Calculated properties

Formula	Space group	System	Theory	Result
Hg2 K1 (1 1 0)	Imma, No. 74	9.0 Å film	PBE	⟨d_NN⟩ 3.296 angstrom; distance between the top and bottom atomic planes of the slab 8.325 angstrom; shortest interatomic contact 3.096 angstrom
CdZnS2	R3m	-	Stillinger-Weber (force field)	cell volume per atom 22.2 Å3/atom